Calculated properties

- rhombohedral BiSbMnFeO6 (R3): r2SCAN (remark: doubtful) density of states within about 0.4 eV of the Fermi level 0.391 states/eV per atom, spin polarisation near the Fermi level -47.49 %
- Cu2ZnSnS4 (I-4), Nb substituting for Sn, 1 in 4: PBE (remark: doubtful: the moment doesn't fit the electron count, so bands are partly filled on this k-mesh) net spin moment of the cell 0.881 μB, largest spin moment on one atom 0.583 μB
- trigonal Pt3Zr2S3Se7 (P3m1), V_Pt^{0} center (site 1 of 3), 45-atom cell: LDA density of states within about 0.4 eV of the Fermi level 0.351 states/eV per atom
- InGaS2 (P-3m1), sheet, 1 layer: r²SCAN+D3(BJ) calculated smallest direct gap 2.562 eV
- triclinic AuAgK2O4 (P-1): SevenNet-l3i5+D3(BJ) (machine-learned potential) elastic Debye temperature 272.6 K
- cubic Cu4OSe(1 1 0) surface (P-43m), 6.6 Å film: PBEsol mean distance to the nearest neighbour 1.940 Å, distance between the film's outermost nuclei 4.302 Å, shortest distance between two atoms 1.861 Å
- NbReS3Te (P3m1): PBE+D3(BJ) lattice constant a 3.279 Å, lattice constant c 12.09 Å
- rhombohedral SnSiC2(11-20) surface (R3m), 6.6 Å film: LDA (remark: doubtful: it includes the strain energy of another functional's geometry) surface energy 2.17 J/m2
- orthorhombic InI(0 1 0) surface (Cmcm), 6.2 Å film: PBEsol electron affinity 2.72 eV
- Pb3ZrTi2O9 (Pm), Ba substituting for Pb (4-fold site), 1 in 6: PBEsol substitution energy -4.15 eV
- tetragonal CuZrSiAs(1 0 0) surface (P4/nmm), 5.5 Å film: PBE density of states within about 0.2 eV of the Fermi level 0.618 states/eV per atom
- monoclinic Cu3Ni2(1 0 0) surface (C2/m), 3.6 Å film: r²SCAN+rVV10 density of states within about 0.2 eV of the Fermi level 0.735 states/eV per atom, spin polarisation near the Fermi level -50.32 %, largest spin moment on one atom 0.687 μB
- Pd6Ge2Si (P-6), Ga substituting for Ge (3-fold site), 25% Ga: PBEsol lattice constant a 6.591 Å, lattice constant c 3.476 Å, mean distance from the doped site to its 3 nearest neighbours 2.445 Å, change in volume per atom 0.058 %
- orthorhombic Pt2GeSi(1 0 0) surface (Pmma), 4.9 Å film: PBEsol density of states within about 0.2 eV of the Fermi level 0.177 states/eV per atom
- triclinic Ge5Si9 (P1), V_Ge^{0} center (site 1 of 5), 28-atom cell, Ge-rich: PBEsol (remark: doubtful: it includes the strain energy of another functional's geometry) formation energy 3.63 eV
- hexagonal InN: PBE (remark: doubtful: it includes the strain energy of another functional's geometry) formation energy 0.11 eV/atom; vs experiment: formation enthalpy = -4.2 kcal/mol (298 K)
- hexagonal ZrS2 (P6_3mc), free-standing 2D crystal, 1 layer: HSE06@PBE calculated band gap 2.10 eV; vs experiment: bulk ZrS2 (P-3m1): band gap = 1.82 eV
- trigonal Cd5MgS3Se3 (P3m1): HSE06@PBE calculated widest gap near the Fermi level 1.636 eV, calculated gap between filled and empty levels 1.636 eV
- monoclinic Ga2InSc3N6 (Cm): HSE06 calculated widest gap near the Fermi level 2.458 eV, calculated gap between filled and empty levels 2.458 eV
- KRbAu2 (Fm-3m), Ba substituting for Rb, 25% Ba: r2SCAN lattice constant a 8.012 Å, mean distance from the doped site to its 8 nearest neighbours 3.315 Å, change in volume per atom -0.905 %
- rhombohedral HgCdSTe(11-20) surface (R3m), 4.4 Å film: PBEsol mean distance to the nearest neighbour 2.535 Å, distance between the film's outermost nuclei 3.023 Å, shortest distance between two atoms 2.466 Å
- monoclinic Cd3MgS2Se2 (Cm): PET-OMat-S (machine-learned potential) lowest optical phonon at the zone centre (negative if imaginary) 38.43 cm⁻¹
- cubic C (Fd-3m): PBEsol lattice constant a 3.554 Å, density 3.555 g/cm³, mean distance to the nearest neighbour 1.539 Å, shortest distance between two atoms other than H 1.539 Å; vs experiment: a = 3.57 Å (diamond, experimental reference value), density = 3.52 g/cm³ (diamond, natural)
- hexagonal WS2 (P6_3/mmc): LDA calculated smallest direct gap 1.807 eV; vs experiment: smallest direct gap = 2.0 eV (300 K, A exciton transition energy, exciton binding not added)